Computed values

Within harmonic transition-state theory on rev-vdW-DF2, the reaction Ru(cymene)(chd)* → Ru(cyclo[C(C(CH3)2)CHCHC(CH3)CHCH])(chd)* + H* on Ru(10-11) (chd: 1,3-cyclohexadiene, cymene: p-cymene) (remark: this method missed its lab check on barriers) is found to have a log10 of the forward rate constant in s⁻¹ (200 °C) of 11.0, a log10 of the forward rate constant in s⁻¹ (300 °C) of 11.4, a log10 of the forward rate constant in s⁻¹ (400 °C) of 11.6, a log10 of the backward rate constant in s⁻¹ (300 °C, per site at unit coverages) of -16.4 and a log10 of the reaction probability per collision from the gas (300 °C) of 0.0.